Computed values

At the r²SCAN level, NaTi2N3 (Cmcm) shows a me* (DOS) of 0.51 m_0, an effective density of states for electrons at room temperature of 9.1e+18 cm^-3, an energy separation between the two lowest conduction bands of 1.46 eV, a hole effective mass of 0.19 m_0, a mdh* of 0.48 m_0 and a Nv at room temperature of 8.4e+18 cm^-3.
At the r²SCAN level, Cr5Te6 (P-31c) shows a mean atomic volume of 24.7 Å³ per atom.
At the r²SCAN+U level, hexagonal Na5Pu3O12 (#189) shows a formation energy from the elements of -2.38 eV per atom.
According to r²SCAN, CaPt4Al6 (P-6m2) has a number of 5d electrons per platinum atom in filled states of 9.1, a normalized first moment of the occupied Pt 5d projected density of states about EF of -4.12 eV, a number of 3p electrons per aluminum atom in filled states of 2.2 and a normalized first moment of the occupied Al 3p projected density of states about EF of -4.00 eV.